Calculated properties

LC-ωPBE-D3(BJ)/SMD//B3LYP-D4 predicts that the aqueous cleavage of the Si-O bond of Si-OH at a corner of the cube Si8O12, whose other corners bear H (a cluster model of SiO2) by F⁻ (3 further explicit waters, etchant at 1 mol/L, associative path) (remark: this method missed its lab check) has a Gibbs free energy barrier at 25 °C (largest rise from the reactants or any preceding minimum) of 120.8 kJ mol⁻¹ and a log10 of the pseudo-first-order Eyring rate constant per bond in s⁻¹ at 25 °C and 1 mol/L etchant of -8.4.
DD-r2SCAN gives Al on Ga's site next to a vacancy of N in wurtzite GaN (P63mc) (net spin 1 μB at charge +2 and 0 μB at charge +1) (remark: one charge is never the lowest (negative U); the pair isn't bound at some charges) a charge-state transition level (2+/+) referenced to the VBM of 0.74 eV and a charge-state transition level (2+/+) under the CBM of 2.95 eV.
PBEsol ΔSCF on r2SCAN+rVV10 geometries predicts that an F atom (in F5W; bonded to W; accepting an H bond from O; one of 4 alike) of the adsorbed product of the step O-H* + WF6 → O-WF5* + HF on hydroxylated SnO2(110) surface of rutile carrying 4.7 terminal plus 4.7 bridging OH per nm² (coverage 0.78 per nm²) (remark: not checked against measurements; the product may have lower forms) has a F 1s binding energy shift relative to F bonded to W in gas-phase WF6 of -2.46 eV.
GGA-PBEsol gives the band of the Si-N stretch of NH2 bonded to Si (mixed with the motion of the slab's own bonds; the lower in wavenumber of 2 such; one mode per cell) at the reacting site after the step Ru(chd)(CO)3 → Ru(chd)(CO)2* + CO (chd = 1,3-cyclohexadiene) on β-Si3N4(0001) with 6.0 NH2 and 6.0 NH per nm² (1.5 nm² cell) (remark: the product may have lower forms) a mean length of the bonds involved in the stretch of 1.759 angstrom.
RPBE//rev-vdW-DF2 gives N2H4(ads) → NH2NH(ads) + H(ads) on Mo(110) at a C6H6 precoverage of 1.1 nm⁻² (1.75 nm² cell) an intrinsic activation energy of the surface step, from the adsorbed reactant of 0.57 eV and an Ea,rev (from separately adsorbed products) of 1.84 eV.
r²SCAN predicts that InAlP2 (P-4m2) with 1.56% of the P sites occupied by Te (3.4×10²⁰ cm⁻³) (ordered alloy, periodic array of neutral dopants, at the undoped r2SCAN lattice, no spin-orbit coupling) (remark: the same calculation in HSE06 missed its lab check) has a m_opt,∥c (undoped host, RBA, matched electron concentration) of 0.318 m0 and an optical effective mass for E ⊥ c (pure host, rigid bands, equal electron count) of 0.517 m0.
r²SCAN predicts that an O atom (bonded to 3 In; 2.54 Å from the defect) at an O vacancy holding two H (charge 0; as two H on metals; the missing O was bonded to 1 In, 1 Ga and 1 Zn; nearest metals Ga at 1.8 Å, Zn at 1.9 Å, In at 2.2 Å, Ga at 3.2 Å and Ga at 3.5 Å) in amorphous In-Ga-Zn oxide (In:Ga:Zn = 3:2:1) (remark: not checked against measurements; a learned potential made the glass; with the core hole its sign may differ) has an initial-state oxygen 1s core-electron binding energy minus its mean value in the film without defects of -0.21 eV and a change in the atom's initial-state O 1s binding energy on introducing the defect of 0.12 eV.
binary-encounter-Bethe (BEB) theory on G0W0 levels//ωB97X-D3(BJ) predicts that gaseous AlCl2 (name: aluminium dichloride) (remark: not checked against measurements) has an electron collisional ionisation rate coefficient in a Maxwellian plasma with kT_e = 2 eV of 2.9e-16 m³/s, an electron collisional ionisation rate coefficient in a Maxwellian plasma with kT_e = 3 eV of 2.4e-15 m³/s, an electron collisional ionisation rate coefficient in a Maxwellian plasma with kT_e = 5 eV of 1.5e-14 m³/s and an electron collisional ionisation rate coefficient in a Maxwellian plasma with kT_e = 10 eV of 7.6e-14 m³/s.
r²SCAN predicts that Ni migration by the vacancy mechanism in VN (P-6m2) (on N's site, paired with a vacancy of N) (remark: this method missed its lab check; a lower path may be missing) has a diffusion activation energy at constant vacancy concentration of 2.47 eV.
ωB97M-V//r2SCAN+rVV10 gives the reaction La(tfac)* + 2 F* → La vacancy + LaF2(tfac)(g) (tfac = trifluoroacetylacetonate) at a top La atom (originally bonded to 9 F) on (0001) facet of LaF3 (1.33 nm² cell) (remark: not checked against measurements) a desorption energy of the volatile etch product of 6.28 eV.
HSE06 predicts that a Ga vacancy close to the interface between an amorphous Al2O3 layer and the amorphous InGaZnO4 beneath it (2.2 Å into the amorphous InGaZnO4 from interface 1) (remark: one site in one model; the glass itself may hold the carrier; includes a wider rearrangement of the stack; this method missed its lab check) has a thermodynamic charge-state transition energy (+1/0) measured from the valence band top of amorphous InGaZnO4 of 1.65 eV.
r2SCAN on HSE06 geometries gives a H interstitial defect paired with Ca on the Al site in α-aluminium oxide (charge +1, spin 1/2, about C1 symmetry, nucleus: O with 3 Al at 1.85 to 1.94 Å, 1 Ca at 2.08 Å and 1 O at 2.10 Å, 2.1 Å from the atom with the most spin) a ¹⁷O nuclear quadrupole coupling e²Qq/h of -5.16 MHz and a spin density integrated over the atom's Voronoi cell of 0.365 electrons.
RPBE//rev-vdW-DF2 gives the reaction SiI* → I* + Si* on Si/Ti-terminated C54-TiSi2(131) (axes a < b < c) (remark: no saddle was found on the path) a barrier along the proposed path, relative to the adsorbed reactant of 0.00 eV.
r2SCAN+rVV10 gives the etch step HCl(g) → Cl (on 2 Ga) + H (on 1 O) (HCl splitting its H-Cl bond, starting over Ga and O) on bare β-Ga2O3(010) (1.37 nm² cell) (remark: the surface is metastable, as it has a lower form) a calculated HOMO–LUMO gap of the thin slab before the step, including surface states of 1.87 eV and a calculated HOMO–LUMO gap of the thin slab with the reaction products adsorbed, including surface states of 1.91 eV.
r²SCAN gives a Ga atom (neighbours O at 1.79, 1.83, 1.87 and 1.89 Å; nearest metal Ga at 3.05 Å; 4.66 Å from the defect) at an O vacancy holding one H (charge 0; as H on metal; the missing O was bonded to 3 Ga; nearest metals Ga at 1.6 Å, Ga at 1.7 Å, Ga at 2.3 Å, Ga at 3.3 Å and Ga at 3.4 Å) in amorphous gallium-zinc oxide (5:1 Ga:Zn) (remark: not checked against measurements; a learned potential made the glass; this method's Ga and In couplings were 30 to 70% too small in two measured radicals; the isotropic part lacks core polarization; this form is never the stable one in HSE06) an A_iso(⁶⁹Ga) of 51.6 MHz, a gallium-69 principal hyperfine value of least magnitude of 49.6 MHz, a ⁶⁹Ga hyperfine coupling Ayy (intermediate-magnitude principal value) of 49.8 MHz and a principal ⁶⁹Ga HFCC (largest in magnitude) of 55.4 MHz.
rev-vdW-DF2 gives the band of the bend of SiH bonded to three Si (2 modes per cell) beside the reacting site before the step SbH3(g) → SbH2* + H* (at two bonded surface atoms (bare Si and bare Si)) on Si(110) slab with H atoms on the remaining surface sites (1.3 nm² cell) (remark: not checked against measurements) an IR intensity per cell with the field normal to the surface of 1.1 km/mol.
r²SCAN predicts that an ordered substitutional alloy with P occupying 1/16 of the Ge sites in germanium (Fd-3m) (neutral Ge15P cell of symmetry R3m, in tension along [111], other stresses relaxed) has a ΔV/V0 at 15% tensile strain of 10.7 %, a ΔV/V0 at 17.5% tensile strain of 12.6 % and a ΔV/V0 at 20% tensile strain of 14.8 %.
RPBE predicts that niobium trialuminide (I4/mmm) (D022 structure, under a constant hydrostatic pressure of 4 GPa, in tension along [100], other stresses relaxed, stress and strain counted from the hydrostatic state) (remark: past the first instability in r2SCAN) has a tensile stress (true) at 15% extension of 22.2 GPa, a tensile stress (true) at 15.6% extension of 21.8 GPa, a tensile stress (true) at 16.2% extension of 20.7 GPa and a tensile stress (true) at 17.5% extension of 2.44 GPa.
LDA predicts that (Y, Al) co-substituted perovskite BaTiO3 (6 Y on Ba sites and 6 Al on Ti sites per 8 formula units) (one quasi-random cell, stress-free) (remark: not checked against measurements) has a ΔE vs. 0.25 BaTiO3 (perovskite) + 0.75 YAlO3 (perovskite) of 305.5 meV per formula unit.
binary-encounter-Bethe (BEB) theory on G0W0 levels//ωB97X-D3(BJ) gives gaseous Ru(OH) (name: hydroxoruthenium) (remark: not checked against measurements) a peak value of the total electron ionisation cross-section Q_ion of 10.1 Å² and an electron energy at the ionization cross section maximum of 72 eV.
rev-vdW-DF2 gives an adlayer of NO on Al/Cu-terminated η2-CuAl(001) (axes b < c < a) (1.23 nm² cell) (remark: not checked against measurements) an integral adsorption energy per adsorbate at 0.8 nm⁻² (negative if bound) of -2.65 eV.
PBEsol on HSE06 geometries predicts that an O-site vacancy paired with Y on the Hf site in hafnon (hafnium orthosilicate) (charge 0, spin 1/2, about Cs symmetry, nucleus: Y with 7 O at 2.17 to 2.36 Å, part of the defect, 3.66 Å from the atom with the most spin) (remark: this charge is never the stable one) has a spin density integrated over the atom's Voronoi cell of 0.068 electrons.
r²SCAN gives hafnium diboride (P6/mmm) (AlB2-type structure, in shear on (0001) along [1-100], other stresses relaxed) a strain energy at 21% shear strain of 316.4 meV per atom.
optB88-vdW//rev-vdW-DF2 gives the Si2H6* + I* → SiH3SiH2* + HI* step on the (110) facet of tetragonal-phase MoSi2 with Mo/Si termination (remark: the same calculation in rev-vdW-DF2 missed its lab check; an adsorbate has partly split) an Ea relative to separately adsorbed reactants of 1.16 eV.